First-principles data

According to DFT-r2SCAN, Y₂PtAs₂ [P6₃mc] has a bulk modulus of 100 GPa. According to r2SCAN+rVV10, C14H12CuN6NiO2 [C2/c] has a shear modulus of 11.6 GPa, a Young's modulus of 30.5 GPa, a Poisson ratio of 0.32, a density of 1.89 g/cm³, a hydrostatic bulk modulus of 15.6 GPa and a universal anisotropy index of 13. According to DFT-r2SCAN, Mg₂NiCu₄Zn [P4/mmm] has a states at the Fermi level of 0.36 per eV per atom. According to r2SCAN+U, Cs3K3CoF8 [C2/m] has a nearest neighbours (Co–F) of 2.10 Å, a nearest neighbours (K–F) of 2.61 Å and a nearest neighbours (Cs–F) of 2.91 Å.